Simulation summary

ωB97M-V//ωB97X-D3(BJ) gives the gas-phase dissociation NiH2⁻ → NiH + H⁻ (remark: not checked against measurements) a 0 K dissociation energy of 3.00 eV.
HISS gives V_O near the Al2O3/GaN(0001) interface (3.1 Å into amorphous Al2O3 from interface 1 (Ga face, (0001), of GaN), site bonded to 3 Al, EF at the GaN VBM, relative to O2 molecules) (remark: one site in one model; not converged with the cell's size; a lower structure may be missing; not checked against measurements) a formation energy of the defect with charge q = +2 of 0.27 eV.